Calculations on RbAgThSe3 (Cmcm, no. 63) with r2SCAN+rVV10 yield a 4p-projected electron count per Rb site in the occupied bands of 6.0, a rubidium 4p band centre (filled states only, valence band top at zero) of -10.38 eV, a 4d-projected electron count per Ag site in the occupied bands of 9.8, a silver 4d band centre (filled states only, valence band top at zero) of -3.55 eV, a 6d-projected electron count per Th site in the occupied bands of 2.3 and a 5f-projected electron count per Th site in the occupied bands of 0.7.

With r2SCAN, we obtain for Rh4PtZn2Ga (P4/mmm) a 4s-projected electron count per Ga site in the occupied bands of 1.2, an occupied Ga 4s band center relative to the Fermi level of -7.61 eV, a 4p-projected electron count per Ga site in the occupied bands of 2.4 and an occupied Ga 4p band center relative to the Fermi level of -4.21 eV.

Calculations on MgNb3O8 (Cm, no. 8) with r2SCAN yield a 4d-projected electron count per Nb site in the occupied bands of 2.6, a niobium 4d band centre (filled states only, valence band top at zero) of -6.58 eV, a 2p-projected electron count per O site in the occupied bands of 4.9 and an oxygen 2p band centre (filled states only, valence band top at zero) of -5.62 eV.

With r2SCAN, we obtain for Hf6ZnIn5 (Cmmm) a 5d-projected electron count per Hf site in the occupied bands of 3.2, an occupied Hf 5d band center relative to the Fermi level of -1.76 eV, a 3d-projected electron count per Zn site in the occupied bands of 9.9, an occupied Zn 3d band center relative to the Fermi level of -7.20 eV, a 5s-projected electron count per In site in the occupied bands of 1.0 and an occupied In 5s band center relative to the Fermi level of -6.37 eV.

With r2SCAN, we obtain for CaRhIn5 (P4/mmm, no. 123) a 4d-projected electron count per Rh site in the occupied bands of 8.5, an occupied Rh 4d band center relative to the Fermi level of -2.40 eV, a 5s-projected electron count per In site in the occupied bands of 1.2, an occupied In 5s band center relative to the Fermi level of -5.55 eV, a 5p-projected electron count per In site in the occupied bands of 2.1 and an occupied In 5p band center relative to the Fermi level of -3.04 eV.

With r2SCAN, we obtain for BaSr2WN4 (Pmn21) a 5p-projected electron count per Ba site in the occupied bands of 5.9, a barium 5p band centre (filled states only, valence band top at zero) of -12.03 eV, a 5d-projected electron count per W site in the occupied bands of 3.8, a tungsten 5d band centre (filled states only, valence band top at zero) of -3.06 eV, a 2p-projected electron count per N site in the occupied bands of 4.5 and a nitrogen 2p band centre (filled states only, valence band top at zero) of -1.72 eV.

With r2SCAN+U+rVV10, we obtain for MnTeF2 (R-3m, no. 166) a 2p-projected electron count per F site in the occupied bands of 5.7 and an occupied F 2p band center relative to the Fermi level of -6.03 eV.

With r2SCAN, we obtain for ZnIn2SnF6 (R-3, no. 148) a 5s-projected electron count per Sn site in the occupied bands of 1.8, a tin 5s band centre (filled states only, valence band top at zero) of -4.81 eV, a 5p-projected electron count per Sn site in the occupied bands of 1.0, a tin 5p band centre (filled states only, valence band top at zero) of -3.74 eV, a 2p-projected electron count per F site in the occupied bands of 5.6 and a fluorine 2p band centre (filled states only, valence band top at zero) of -4.99 eV.

With r2SCAN, we obtain for EuRuO4 (Pbcn) a 5d-projected electron count per Eu site in the occupied bands of 1.0, a europium 5d band centre (filled states only, valence band top at zero) of -3.63 eV, a 4f-projected electron count per Eu site in the occupied bands of 6.3, a europium 4f band centre (filled states only, valence band top at zero) of -0.99 eV, a 4d-projected electron count per Ru site in the occupied bands of 5.5 and a ruthenium 4d band centre (filled states only, valence band top at zero) of -4.30 eV.

Calculations on Ca2Ni3PdGe4 (P-4m2, no. 115) with r2SCAN yield a 4p-projected electron count per Ge site in the occupied bands of 3.2 and an occupied Ge 4p band center relative to the Fermi level of -3.28 eV.

Calculations on Hf2IrGe2 (C2/m, no. 12) with r2SCAN yield a 5d-projected electron count per Hf site in the occupied bands of 3.0, an occupied Hf 5d band center relative to the Fermi level of -2.73 eV, a 5d-projected electron count per Ir site in the occupied bands of 8.0, an occupied Ir 5d band center relative to the Fermi level of -3.57 eV, a 4s-projected electron count per Ge site in the occupied bands of 1.3 and an occupied Ge 4s band center relative to the Fermi level of -9.69 eV.

With r2SCAN+rVV10, we obtain for CsNaMgTe2 (C2/m, no. 12) a 5p-projected electron count per Cs site in the occupied bands of 6.0, a cesium 5p band centre (filled states only, valence band top at zero) of -8.28 eV, a 5s-projected electron count per Te site in the occupied bands of 1.8, a tellurium 5s band centre (filled states only, valence band top at zero) of -9.68 eV, a 5p-projected electron count per Te site in the occupied bands of 5.3 and a tellurium 5p band centre (filled states only, valence band top at zero) of -1.07 eV.

Calculations on La2NiRhSn4 (Amm2, no. 38) with r2SCAN yield a 5d-projected electron count per La site in the occupied bands of 2.1, an occupied La 5d band center relative to the Fermi level of -2.22 eV, a 4f-projected electron count per La site in the occupied bands of 0.2, an occupied La 4f band center relative to the Fermi level of -1.52 eV, a 3d-projected electron count per Ni site in the occupied bands of 8.9 and an occupied Ni 3d band center relative to the Fermi level of -1.92 eV.

With r2SCAN, we obtain for Cr3Mn2N (P4_1, no. 76) a 3d-projected electron count per Cr site in the occupied bands of 4.9, an occupied Cr 3d band center relative to the Fermi level of -2.43 eV, a 3d-projected electron count per Mn site in the occupied bands of 5.6, an occupied Mn 3d band center relative to the Fermi level of -3.36 eV, a 2p-projected electron count per N site in the occupied bands of 4.2 and an occupied N 2p band center relative to the Fermi level of -5.43 eV.

With r2SCAN, we obtain for BaLaAl2Ge2 (P-3m1, no. 164) a 5p-projected electron count per Ba site in the occupied bands of 6.0, an occupied Ba 5p band center relative to the Fermi level of -13.73 eV, a 5d-projected electron count per La site in the occupied bands of 2.2, an occupied La 5d band center relative to the Fermi level of -2.00 eV, a 4f-projected electron count per La site in the occupied bands of 0.1 and an occupied La 4f band center relative to the Fermi level of -1.80 eV.

Calculations on LaAgSn (P-6m2) with r2SCAN yield a 5d-projected electron count per La site in the occupied bands of 2.2, an occupied La 5d band center relative to the Fermi level of -2.14 eV, a 4f-projected electron count per La site in the occupied bands of 0.1, an occupied La 4f band center relative to the Fermi level of -1.63 eV, a 4d-projected electron count per Ag site in the occupied bands of 9.7 and an occupied Ag 4d band center relative to the Fermi level of -5.31 eV.

Calculations on TaV3Te8 (R-3m, no. 166) with r2SCAN+rVV10 yield a 5p-projected electron count per Te site in the occupied bands of 4.3 and an occupied Te 5p band center relative to the Fermi level of -2.80 eV.

With r2SCAN+rVV10, we obtain for C7H11NO7 (P2_1, no. 4) a 2p-projected electron count per N site in the occupied bands of 3.9 and a nitrogen 2p band centre (filled states only, valence band top at zero) of -6.58 eV.

Calculations on Sc4PdAgGa2 (R-3m, no. 166) with r2SCAN yield a 3d-projected electron count per Sc site in the occupied bands of 1.8, an occupied Sc 3d band center relative to the Fermi level of -1.95 eV, a 4d-projected electron count per Pd site in the occupied bands of 9.3, an occupied Pd 4d band center relative to the Fermi level of -3.50 eV, a 4d-projected electron count per Ag site in the occupied bands of 9.7 and an occupied Ag 4d band center relative to the Fermi level of -5.35 eV.

With r2SCAN+U, we obtain for YMnCrO5 (P2_1/c, no. 14) a 2p-projected electron count per O site in the occupied bands of 4.9 and an oxygen 2p band centre (filled states only, valence band top at zero) of -3.55 eV.

Calculations on K4P2Se6·4H2O (Cmce, no. 64) with r2SCAN yield a 3p-projected electron count per K site in the occupied bands of 6.0, a potassium 3p band centre (filled states only, valence band top at zero) of -13.04 eV, a 1s-projected electron count per H site in the occupied bands of 0.4, a hydrogen 1s band centre (filled states only, valence band top at zero) of -8.06 eV, a 3p-projected electron count per P site in the occupied bands of 2.3 and a phosphorus 3p band centre (filled states only, valence band top at zero) of -4.31 eV.

With r2SCAN, we obtain for CaAu5In (I-4m2, no. 119) a 5d-projected electron count per Au site in the occupied bands of 9.7, an occupied Au 5d band center relative to the Fermi level of -4.61 eV, a 5s-projected electron count per In site in the occupied bands of 1.4, an occupied In 5s band center relative to the Fermi level of -6.39 eV, a 5p-projected electron count per In site in the occupied bands of 2.6 and an occupied In 5p band center relative to the Fermi level of -4.06 eV.

Calculations on Hf2Ni9As (P4/mmm, no. 123) with r2SCAN yield a 5d-projected electron count per Hf site in the occupied bands of 3.2, an occupied Hf 5d band center relative to the Fermi level of -3.50 eV, a 3d-projected electron count per Ni site in the occupied bands of 8.9, an occupied Ni 3d band center relative to the Fermi level of -2.24 eV, a 4s-projected electron count per As site in the occupied bands of 1.7 and an occupied As 4s band center relative to the Fermi level of -12.78 eV.

With r2SCAN, we obtain for NaCoMnSe3 (P21/m) a 3d-projected electron count per Co site in the occupied bands of 7.5, a cobalt 3d band centre (filled states only, valence band top at zero) of -2.69 eV, a 3d-projected electron count per Mn site in the occupied bands of 5.3, a manganese 3d band centre (filled states only, valence band top at zero) of -3.45 eV, a 4p-projected electron count per Se site in the occupied bands of 4.9 and a selenium 4p band centre (filled states only, valence band top at zero) of -3.11 eV.

With r2SCAN, we obtain for Sr4InO5 (I4, no. 79) a 5s-projected electron count per In site in the occupied bands of 1.2, an occupied In 5s band center relative to the Fermi level of -4.68 eV, a 5p-projected electron count per In site in the occupied bands of 1.0, an occupied In 5p band center relative to the Fermi level of -4.04 eV, a 2p-projected electron count per O site in the occupied bands of 5.3 and an occupied O 2p band center relative to the Fermi level of -3.36 eV.

With r2SCAN, we obtain for La11In6Ge4 (I4/mmm, no. 139) a 5d-projected electron count per La site in the occupied bands of 2.0, an occupied La 5d band center relative to the Fermi level of -1.57 eV, a 4f-projected electron count per La site in the occupied bands of 0.1, an occupied La 4f band center relative to the Fermi level of -1.02 eV, a 5s-projected electron count per In site in the occupied bands of 1.2 and an occupied In 5s band center relative to the Fermi level of -5.18 eV.

Calculations on Y3GaS2 (Immm, no. 71) with r2SCAN yield a 4d-projected electron count per Y site in the occupied bands of 2.0, a 4s-projected electron count per Ga site in the occupied bands of 1.2, an occupied Ga 4s band center relative to the Fermi level of -6.10 eV, a 4p-projected electron count per Ga site in the occupied bands of 2.4, an occupied Ga 4p band center relative to the Fermi level of -1.23 eV and a 3p-projected electron count per S site in the occupied bands of 4.7.

With r2SCAN, we obtain for SrAg2As2 (P4/nmm) a 4d-projected electron count per Ag site in the occupied bands of 9.8, an occupied Ag 4d band center relative to the Fermi level of -4.89 eV, a 4s-projected electron count per As site in the occupied bands of 1.8, an occupied As 4s band center relative to the Fermi level of -10.83 eV, a 4p-projected electron count per As site in the occupied bands of 4.1 and an occupied As 4p band center relative to the Fermi level of -2.87 eV.

With r2SCAN, we obtain for Y2Zn16In (R3m, no. 160) a 5p-projected electron count per In site in the occupied bands of 3.6 and an occupied In 5p band center relative to the Fermi level of -3.78 eV.

Calculations on Rb4Np3PuO12 (C2/m, no. 12) with r2SCAN+U yield a 6d-projected electron count per Pu site in the occupied bands of 1.4, a plutonium 6d band centre (filled states only, valence band top at zero) of -3.54 eV, a 5f-projected electron count per Pu site in the occupied bands of 4.8, a plutonium 5f band centre (filled states only, valence band top at zero) of -1.55 eV, a 2p-projected electron count per O site in the occupied bands of 4.7 and an oxygen 2p band centre (filled states only, valence band top at zero) of -2.71 eV.

Calculations on TiNiPd2Pt2 (Pmc21) with r2SCAN yield a 5d-projected electron count per Pt site in the occupied bands of 9.0 and an occupied Pt 5d band center relative to the Fermi level of -3.72 eV.

Calculations on Rb3BP2 (C2/c, no. 15) with r2SCAN+rVV10 yield a 4p-projected electron count per Rb site in the occupied bands of 6.0, a rubidium 4p band centre (filled states only, valence band top at zero) of -11.59 eV, a 2p-projected electron count per B site in the occupied bands of 2.6, a 3p-projected electron count per P site in the occupied bands of 4.2 and a phosphorus 3p band centre (filled states only, valence band top at zero) of -1.46 eV.